Computed values

Compound, Space group, Case, Method, Remark, Result
(001)-oriented NbVB surface, I4/mmm, film 13.0 angstroms in thickness, DFT (r2SCAN), -, E_surf 3.16 J m⁻²
monoclinic V6C5, C2/m, "neutral point defect Vac_C (site 2 of 3), supercell of 33 atoms", DFT-PBEsol, -, electronic DOS in a window of about ±0.4 eV centered on the Fermi energy 0.533 states/eV per atom
Ti4ZnGe7, I-4m2, -, DFT-PBEsol, -, bulk modulus 122 GPa
Y2Au3AgGa4, P-4m2, "neutral point defect V_Au (5-fold site), supercell of 30 atoms", DFT-PBEsol, -, electronic DOS in a window of about ±0.4 eV centered on the Fermi energy 0.510 states/eV per atom
PbCN2, Pnma, -, HSE12s, -, calculated energy gap 2.47 eV
Ba3MoO6, P2_1/c, "point defect Cs_Ba (6-fold site), sublattice concentration 1/12", DFT-PBEsol, -, calculated max. energy gap near E_F 1.958 eV; calculated HOMO-LUMO energy gap ΔE_HL 0.098 eV
MgTl2SiTe4, I-42m, -, DFT (r2SCAN), -, electron effective mass m* 0.42 m₀
ordered BaLaSi1.5Ge0.5, Cm, -, MACE-MPA-0 (machine-learned potential), -, heat of formation -0.62 eV/atom
TiCr6P4, P-6m2, -, WC, -, electronic DOS in a window of about ±0.4 eV centered on the Fermi energy 1.041 states/eV per atom
Ir3In7, Im-3m, "point defect Ni_Ir, sublattice concentration 1/12", PBEsol+DMFT, -, maximum long-time d-shell magnetic moment in the paramagnetic phase 0.061 μ_B; largest instantaneous d-electron local moment 0.972 μ_B
(010)-oriented Rb2P2MnS6 surface, P2_1/c, film 6.1 angstroms in thickness, hybrid DFT (HSE06), -, E_surf 0.11 J m⁻²
SC16 GaAs, Pa-3, "point defect Li_Ga, sublattice concentration 1/32", DFT (LDA), -, calculated HOMO-LUMO energy gap ΔE_HL 0.000 eV
Ca2Ag3Ga4Al, P-4m2, -, v2-sregTM, -, electronic DOS in a window of about ±0.4 eV centered on the Fermi energy 0.422 states/eV per atom
ordered In0.875Ga0.125Te0.25Se0.75, P3m1, "neutral point defect V_In (site 6 of 7), supercell of 48 atoms", HSE06+D3(BJ), doubtful, net spin magnetic moment per cell 0.500 μ_B; maximum site-projected spin moment 0.037 μ_B
ordered SrSe0.75Te0.25, Pmmm, -, AM05, doubtful: it includes the strain energy of another functional's geometry, heat of formation -1.94 eV/atom
L12 TiPt3, Pm-3m, "In substituting for Pt, 16.7% In", DFT-PBEsol, "doubtful: the average over energy may be far from the value at the Fermi level itself, and can even change the other way", electronic DOS in a window of about ±0.4 eV centered on the Fermi energy 1.005 states/eV per atom
ordered Mg0.25Cd0.75S0.75Se0.25, Cm, -, DFT-PBEsol, -, bulk modulus 57 GPa
(10-10)-oriented CoMoAs2 surface, P6_3/mmc, film 11.8 angstroms in thickness, DFT-PBEsol, -, E_surf 1.82 J m⁻²
(11-20)-oriented ordered Sn0.25Ge0.75S0.5Se0.5 surface, R3m, film 5.9 angstroms in thickness, DFT (LDA), -, valence band maximum below the vacuum level 4.76 eV
(10-10)-oriented Nb2C surface, P-3m1, film 8.1 angstroms in thickness, DFT (LDA), -, work function φ 3.58 eV
(11-20)-oriented ordered Cd0.5Hg0.5S0.25Te0.75 surface, R3m, film 4.5 angstroms in thickness, HSEsol, doubtful: it includes the strain energy of another functional's geometry, E_surf 0.17 J m⁻²
ordered Ta0.5Nb0.5MoAs4, Pm, -, MACE-MPA-0 (machine-learned potential), -, heat of formation -0.39 eV/atom
MgTa2O6, P4_2/mnm, "point defect Ag_Mg, sublattice concentration 1/4", DFT (r2SCAN), -, substitution energy E_sub 6.97 eV
(110)-oriented TiVAl2 surface, P4/mmm, film 5.8 angstroms in thickness, r2SCAN+rVV10, doubtful, calculated energy gap 0.00 eV